[HSE06] Cd3Al3SbAs2Se3 (space group Cm) (remark: doubtful: it includes the strain energy of another functional's geometry): energy of mixing from CdAlAsSe and CdAlSbSe in the R3m structure = 0.224 meV/atom